Simulation summary

[DFT-PBE] MoPt₄Si₆Ta [Pm], +1.6% uniaxial strain along [001]: lattice constant a = 5.523 Å, b-axis length = 3.528 Å, cell length c = 9.441 Å, density = 11.06 g/cm^3, average nearest-neighbour interatomic distance = 2.466 Å, shortest Ta–X distance (X in the first shell) = 2.588 Å
[HSE06@PBE] AlBNP [P3m1], +1% biaxial strain in the (0001) plane: calculated minimum direct band gap = 2.080 eV
[rev-vdW-DF2] rock-salt yttrium nitride [Fm-3m]: K_0 = 167 GPa
[DFT-PBE] Hf2SSe2Te, sheet, +1.6% biaxial strain in its plane (remark: doubtful): N(E) within ~0.2 eV of E_F = 0.070 states/eV per atom
[SCAN] Nb₂Se₆Zn [P4₂/mnm]: N(E) within ~0.4 eV of E_F = 0.424 states/eV per atom
[DFT-PBEsol] wurtzite magnesium telluride [P6₃mc], -2% biaxial strain in the (11-20) plane: strain along the (11-20) plane normal = 2.354 %
[r2SCAN+rVV10] fcc Fe [Fm-3m] (remark: not the ground state): N(E) within ~0.2 eV of E_F = 0.805 states/eV per atom, ⟨v_F⟩ = 4.359 10⁵ m/s, degree of spin polarisation around E_F = -68.16 %, largest atomic spin magnetic moment = 2.846 μB [measured: ordered moment 0.7 μB (γ (fcc), for Fe, approximate, metastable γ-Fe at low temperature)]
[DFT-PBEsol] aluminum (Al), +2% biaxial strain in the (001) plane, other dimensions held: average nearest-neighbour interatomic distance = 2.867 Å, shortest Al–X distance (X in the first shell) = 2.867 Å, longest Al bond length in the first coordination shell = 2.896 Å
[PBE0@PBE] SSeZn₂ [Cm]: calculated band-gap energy = 3.52 eV
[BLYP] BaO₆SrZr₂ [Amm2]: V/N = 15.4 Å^3/atom
[PBE+D3(BJ)] Sb2STe2 [P3m1], -2.4% biaxial strain in the (0001) plane: E_strain = 8.951 meV atom⁻¹, half-trace of the in-plane stress tensor (compression negative) = -2.086 GPa
[PET-MAD-S 1.6 (machine-learned potential)] MoO₆W [P4mm], +1.5% biaxial strain in the (001) plane: E_strain = 7.209 meV atom⁻¹, half-trace of the in-plane stress tensor (compression negative) = 5.479 GPa